Within LAK ΔSCF on r2SCAN geometries, an In atom (neighbours O at 2.02, 2.06, 2.06 and 2.09 Å; nearest metal Ga at 3.29 Å; 2.39 Å from the defect) at an O vacancy (charge +2; the missing O was bonded to 1 In, 1 Ga and 1 Zn; nearest metals Ga at 2.1 Å, In at 2.4 Å, Zn at 2.4 Å, Zn at 2.8 Å and In at 3.2 Å) in low-density amorphous InGaZnO$_4$ (5.24 g/cm³) (remark: not checked against measurements; a learned potential made the glass; without the cell's charged background, about 0.2 eV higher per unit of positive charge) is found to have an In 3d core-level binding energy shift relative to the In average in the defect-free film of 0.31 eV.